DFT results

r2SCAN run on La3Fe2Cu2Si4 (space group Immm) finished: mean Bader basin volume (La) = 21.8 Å³, mean Bader basin volume (Fe) = 14.2 Å³, mean Bader basin volume (Cu) = 18.1 Å³, mean Bader basin volume (Si) = 20.9 Å³
r2SCAN run on IrCoLaP2 (space group I-4m2, #119) finished: mean Bader basin volume (La) = 21.4 Å³, mean Bader basin volume (Co) = 11.1 Å³, mean Bader basin volume (Ir) = 18.3 Å³, mean Bader basin volume (P) = 17.3 Å³
r2SCAN run on MnCo3N4 (space group I-42m, #121) finished: mean Bader basin volume (Co) = 9.3 Å³, mean Bader basin volume (Mn) = 8.2 Å³, mean Bader basin volume (N) = 10.7 Å³
r2SCAN+rVV10 run on PdCo2Te6 (space group P-31m, #162) finished: mean Bader basin volume (Co) = 12.2 Å³, mean Bader basin volume (Pd) = 18.2 Å³, mean Bader basin volume (Te) = 27.6 Å³